{"compound": "a-InGaZnO (In:Ga:Zn = 2:1:1)", "system": "In atom (bonded to 6 O at 2.08 to 2.33 Å), melt-quench model no. 8, without defects", "method": "HSE06 on r2SCAN geometries", "remark": "such values missed their lab check, which had only other elements; a learned potential made the glass; the sign means little, as η is near 1", "¹¹⁵In nuclear quadrupole coupling constant (C_Q) [MHz]": -176}